Computed values

At the HSE06 level, orthorhombic Li3Ca3Zn5Sn [Imm2, #44] (remark: doubtful: the cell and its end members may not have kept one structure) shows an excess enthalpy over a mechanical mixture of Immm Ca6Zn5Sn and Immm Li6Zn5Sn of 62.51 meV/atom.